Task: estimate the r2SCAN+rVV10 result for antipolar o-Hf0.5Zr0.5O2 (Pbca) with 6.25% of cation sites occupied by Ga and 6.25% by P (0 GPa, Hf14Zr14Ga2P2O64 quasirandom supercell, single configuration).
Answer: effective coordination number of gallium 5.2, average bond length l_av of Ga 1.996 Å, effective coordination number of hafnium 6.6, average bond length l_av of Hf 2.125 Å, effective coordination number of zirconium 6.5 and average bond length l_av of Zr 2.137 Å

Q: What does r2SCAN give for a Zn atom (neighbours O at 1.96, 2.06, 2.09 and 2.23 Å; nearest metal Zn at 2.72 Å; 5.21 Å from the defect) at an O vacancy holding one H (charge 0; as H on metal; the missing O was bonded to 2 Ga and 1 Zn; nearest metals Zn at 1.6 Å, Ga at 2.0 Å, Ga at 2.6 Å, Ga at 3.2 Å and Zn at 3.2 Å) in amorphous gallium zinc oxide with an atomic Ga:Zn ratio of 1:2 (remark: a learned potential made the glass; it may ionize in a larger cell; this form is never the stable one in HSE06)?
A: The site-projected s spin magnetisation (PAW sphere) is 0.031 electrons, the p spin population ρ_p inside the atom's PAW sphere is 0.037 electrons and the d-orbital spin population in the atom's PAW sphere is 0.020 electrons.

Task: estimate the r2SCAN result for an O atom (bonded to 1 In and 2 Ga; 2.99 Å from the defect) at an O vacancy holding one H (charge -1; as H on metal; the missing O was bonded to 2 Ga and 2 Zn; nearest metals Ga at 1.6 Å, Zn at 1.7 Å, Zn at 2.0 Å, Ga at 2.5 Å and Zn at 3.4 Å) in amorphous InGaZnO4 cooled from the melt at 3 K/ps (remark: such values missed their lab check; a learned potential made the glass; it may ionize in a larger cell; metals trap two of the electrons, and in HSE06 such forms are almost never as stable as charge +1).
Answer: ¹⁷O QCC (C_Q) 5.09 MHz and EFG tensor asymmetry 0.59

Task: estimate the RPBE on rescaled r2SCAN geometries result for a pair of substitutional copper (replacing ruthenium) and interstitial boron atoms in hexagonal Ru (space group P63/mmc) (3.31 Å pair in a 96-site cell, 3 host atoms common to both first shells, B–Ru coordination number 6) (remark: not checked against measurements).
Answer: binding energy (positive for attraction) 0.111 eV